LAK on r2SCAN geometries run on a-InZnO (In:Zn = 5:1), In atom (bonded to 5 O; 2.20 Å from the defect) at an O vacancy holding one H (charge +1; as H on metal; the missing O was bonded to 4 In; nearest metals In at 2.1 Å, In at 2.2 Å, In at 2.2 Å, In at 2.4 Å and In at 3.8 Å) (remark: such values missed their lab check, which had only other elements; a learned potential made the glass; includes a lasting rearrangement of the glass) finished: ¹¹⁵In quadrupolar coupling constant C_Q = 209 MHz
LC-ωPBE run on SiO2/Si0.75Ge0.25(001) interface with the Si0.75Ge0.25 strained to Si, Si dangling bond (backed by two Si and one Ge, a model of the Pb1 centre) near the interface, 1.0 Å into the Si0.75Ge0.25 from interface 1, total charge 0, reaction: Si• + H2S → Si-SH + H (remark: one path at one site in one model; the bonds that change differ from those named; an end point may not be fully relaxed; not checked against measurements) finished: initial-state energy relative to the isolated neutral dangling bond and gas-phase H2S = 0.32 eV, saddle-point energy relative to the neutral dangling bond and H2S at infinite separation = 2.03 eV, final-state energy relative to the isolated neutral dangling bond and gas-phase H2S = 1.78 eV